Computed values

AlSe (space group C2/m), sheet, 5 layers; CHGNet 0.3.0+D3(BJ) (machine-learned potential); cleavage energy: 0.61 J/m2
As1 Br1 Zr1 (space group No. 156), 2D sheet, 1 layer; optB88-vdW; cleavage energy: 0.36 J/m2
Cr1 Ge2 Mo1 Te6 (space group No. 146), 2D sheet, 1 layer; PBE+D3(BJ); cleavage energy: 0.48 J/m2
Ga2TeSe (space group P63mc), sheet, 3 layers; PBE+D3(BJ); cleavage energy: 0.32 J/m2
Mo1 S1 Se1 (space group No. 8), 2D sheet, 5 layers; r2SCAN+rVV10; cleavage energy: 0.37 J/m2
3R-gallium monoselenide, 2D sheet, 3 layers; PBE+D3(BJ); cleavage energy: 0.31 J/m2
bismuth(III) bromide (space group No. 12), 2D sheet, 1 layer; PBE+D3(BJ); cleavage energy: 0.18 J/m2
Bi1 Sb1 Te3 (space group No. 10), 2D sheet, 1 layer; PBE+D4; cleavage energy: 0.43 J/m2